1. FeGaIrO₆ (space group P3̄1c, #163): r2SCAN+U convex hull distance ΔE_hull 88 meV/atom, density 7.37 g cm⁻³, DFT+SOC formation energy -1.361 eV per atom
2. BaLaAuSeS2 (space group Cmcm), holes: r2SCAN+SOC (PF/τ)_max (300 K) 8.4 ×10¹⁰ W/(m K² s), (PF/τ)_max (600 K) 18 ×10¹⁰ W/(m K² s), (PF/τ)_max (900 K) 26 ×10¹⁰ W/(m K² s)
3. CaGa₂GeO₆ (space group C2/c, #15): r2SCAN (remark: has imaginary modes) high-frequency dielectric constant ε_∞ 3.20, RI 1.79, Δn 0.033, sub-gap reflectivity R 0.080, electronic polarisability 13.1 Å³ per formula unit, highest LO frequency of the IR-active modes 871 cm-1
4. NaBS₂ (space group R3̄c, #167), n-type conduction: HSE06+SOC thermopower at 900 K for a doping level of 1e+18 cm⁻³ -784 μV K⁻¹, thermopower at 900 K for a doping level of 1e+19 cm⁻³ -585 μV K⁻¹, thermopower at 900 K for a doping level of 1e+20 cm⁻³ -386 μV K⁻¹, thermopower at 900 K for a doping level of 1e+21 cm⁻³ -185 μV K⁻¹
5. Ba₅SrO₆ (space group C2/m, #12): r2SCAN % change in a per 1% change in cell volume 0.33, per cent change in b-axis length for a unit-cell volume change of 1 per cent 0.34, percentage lattice strain Δc/c at 1% volume dilatation 0.33
6. ScMgZn₂ (space group Fm3̄m, #225): r2SCAN unscreened plasma frequency 5.7 eV, rms electron speed at E_F 0.82 ×10⁶ m/s, logarithmic average phonon frequency ω_log 16 meV, ħω̄_2 20 meV, electron-phonon coupling constant λ times mean square phonon energy 100 meV², phonon energy at which the cumulative electron-phonon coupling λ(ω) reaches half its total 15 meV
7. Cu₆MnTaSe₈ (space group F4̄3m, #216): r2SCAN (remark: without LO-TO splitting) highest Γ-point phonon frequency 295 cm-1
8. ordered Ba₀.₅Sr₀.₂₅Ca₀.₂₅Te (space group P2/m, #10): r2SCAN+rVV10 phonon free energy F_ph(50 K) 16 meV/atom, phonon free energy F_ph(100 K) 9 meV/atom, phonon free energy F_ph(200 K) -22 meV/atom, phonon free energy F_ph(298 K) -65 meV/atom, phonon free energy F_ph(600 K) -239 meV/atom, phonon free energy F_ph(1000 K) -532 meV/atom